Simulation summary

| Formula | Symmetry | Functional | Theoretical smallest direct gap [eV] |
|---|---|---|---|
| trilithium arsenide | Fm3̄m, no. 225 | GW (G₀W₀@PBE) | 3.228 |
| Al₈Te₃Se₃S₂ | P3m1, no. 156 | r2SCAN+D4 | 1.758 |